CuP₂ [P2₁/c]
functional: r2SCAN
formation energy: -0.17 eV per atom
observed: formation enthalpy = -29 kcal/mol, or -0.419 eV/atom (298 K)